[r2SCAN] Ba7In2Se6F8(001) surface [C2/m], a half layer of BaF2 termination above Ba: outward relaxation of surface F atoms relative to the slab center = 0.02 Å, outward relaxation of surface Ba atoms relative to the slab center = -0.62 Å